Simulation summary

Formula	System	Method	Remark	Result
m-ZrO$_2$	tantalum-gallium pair (Ta$_{\mathrm{Zr}}$–Ga$_{\mathrm{Zr}}$), charge 0, atom: Ta with 7 O at 1.94 to 2.28 Å, part of the defect	DFT-r2SCAN	-	ground-state partial charge on tantalum from Bader analysis 2.94 e
clean, distorted cubic TaN(100) surface	surface Ta atom (bonded to 5 N, and to N of the adsorbate; 0.5 Å below the adsorbate-free surface's top heavy atom; one of 3 alike) beside intact adsorbed Hf(NMe2)4, areal coverage of 0.65 per square nanometer	r2SCAN on r2SCAN+rVV10 geometries	the thin slab distorts; the surface is metastable, as it has a lower form	initial-state Bader charge of Ta (no core hole) 1.87 e; Bader charge on core-ionised Ta, counting the hole's positive charge 1.35 e; max–min spread in initial-state Ta 4f7/2 chemical shifts among like atoms 0.24 eV